DFT results

At the PET-OMAD-S (machine-learned potential) level, Mg2 Se4 Sn1 Zn1 (space group I-42m) shows a formation energy of -0.77 eV/atom.
According to PET-MAD-S 1.6+D3(BJ) (machine-learned potential), Br2 Cl4 Rb2 Zr1 (space group I4/m) has a formation energy of -2.26 eV/atom.
At the OFR2 level, Ga1 Ru1 Sr2 (space group R3m) (remark: doubtful: it includes the strain energy of another functional's geometry) shows a formation energy of -0.19 eV/atom.
According to PET-OMat-S+D3(BJ) (machine-learned potential), Hf2 S10 Sn1 Zr2 (space group C2/m) has a formation energy of -1.44 eV/atom.
At the PBEsol+D3(BJ) level, Al2 Ga4 S5 Se1 (space group Cm) (remark: doubtful: it includes the strain energy of another functional's geometry) shows a formation energy of -0.73 eV/atom.
According to DFT-PBEsol, Ca4 Co3 Mg1 S8 (space group Fmm2) has a formation energy of -1.23 eV/atom.
At the hybrid DFT (HSE06) level, VRu4Ge3 (space group I4/mmm) (remark: doubtful: it includes the strain energy of another functional's geometry) shows a formation energy of -0.52 eV/atom.
At the vdW-DF-C09 level, Y2RhGa3 (space group P63/mmc) (remark: doubtful: it includes the strain energy of another functional's geometry) shows a formation energy of -0.78 eV/atom.